r2SCAN on r2SCAN+rVV10 geometries predicts that a surface Pt atom (bonded to 9 Pt, and to C of the adsorbate; 0.2 Å above the adsorbate-free surface's top heavy atom) beside the adsorbed product of the step AlMe2* → AlMe* + Me* (earlier: AlMe3 monomer dissociates at its bond to Me) on bare Pt(111) (coverage 0.94 per nm²) (remark: one Me had left the Al atom beforehand, which the equation doesn't show; the program warned about the relaxation's electronic state; the product may have lower forms) has a Bader atomic charge q(Pt) in the electronic ground state of 0.06 e and a Q_Bader of Pt (final state, incl. core-hole charge) of 0.08 e.